BP (P-6m2), two-dimensional crystal, 3-layer by DFT (LDA) => VBM depth below vacuum 5.5 eV
thortveitite-type Y2Si2O7 (110), 10.7-Å-thick slab by DFT-PBEsol => VBM depth below vacuum 6.4 eV
ZrHf2Se6 (C2/m), two-dimensional crystal, layer count 1 by rev-vdW-DF2 => VBM depth below vacuum 5.8 eV
HgK2O2 (100) (I4/mmm), 5.8-Å-thick slab by HSE06@PBE => VBM depth below vacuum 4.3 eV
Ga5PAs4 (R3m), (11-20) surface, 4.0 Å film by DFT (LDA) => VBM depth below vacuum 5.5 eV
brucite-type H2ZnO2, two-dimensional crystal, 2-layer by revPBE+D3(BJ) => VBM depth below vacuum 3.5 eV
ordered In0.5Al0.5Se0.5Te0.5 (P3m1), two-dimensional crystal, 3-layer by rev-vdW-DF2 (remark: doubtful) => VBM depth below vacuum 5.6 eV
GeAsSe (Pnna), two-dimensional crystal, layer count 1 by DFT-HSE06 => VBM depth below vacuum 6.2 eV
CdSb (010) (Pbca), 4.1-Å-thick slab by DFT-r2SCAN => VBM depth below vacuum 4.6 eV
AlGa2PAs2 (11-20) (P3m1), 8.0-Å-thick slab by DFT-r2SCAN => VBM depth below vacuum 5.5 eV
alpha-NaN3 (100), 14.8-Å-thick slab by DFT (LDA) => VBM depth below vacuum 5.8 eV
MoSSe (Pm), two-dimensional crystal, layer count 1 by HSE06@PBE (remark: doubtful) => VBM depth below vacuum 6.1 eV
HfO2, slab cut parallel to the (001) plane, approx. thickness 10 Å, S instead of the outermost O by DFT-PBE => VBM depth below vacuum 7.2 eV
InAlPAs (R3m), (11-20) surface, 6.2 Å film by DFT-PBEsol => VBM depth below vacuum 5.3 eV
rutile SnO2 (100) (P42/mnm), 11.9-Å-thick slab by DFT (LDA) => VBM depth below vacuum 8.4 eV [measured: SnO2 (P42/mnm): ionisation energy 7.9 eV]
ilmenite-type ZnTiO3 (R-3), (0001) surface, 4.6 Å film by DFT (LDA) => VBM depth below vacuum 6.1 eV
CaCl2, slab cut parallel to the (111) plane, approx. thickness 8 Å, F instead of the outermost Cl by DFT-PBE => VBM depth below vacuum 6.2 eV
ordered In0.5Ga0.5P (11-20) (P3m1), 8.1-Å-thick slab by DFT-r2SCAN => VBM depth below vacuum 5.7 eV
ordered InP0.5Sb0.5 (11-20) (P3m1), 8.9-Å-thick slab by HSE06+D3(BJ) => VBM depth below vacuum 5.3 eV
Ge2CrMoTe6, two-dimensional crystal by DFT-HSE06 => VBM depth below vacuum 5.5 eV
HfZrO4 (Pc), (010) surface, 15.1 Å film by DFT (LDA) => VBM depth below vacuum 7.2 eV
2H-MoTe2 (P63/mmc), sheet, 2 layers by rev-vdW-DF2 => VBM depth below vacuum 5.0 eV [measured: MoTe2 (P63/mmc): ionisation energy 4.9 eV ((0001) face, photoemission)]
CdS, (11-20) film, about 8 Å thick, with Te for the outermost S by DFT-PBE => VBM depth below vacuum 5.7 eV
ordered In0.5Ga0.5Se (R3m), two-dimensional crystal, 2-layer by DFT (LDA) (remark: doubtful) => VBM depth below vacuum 5.6 eV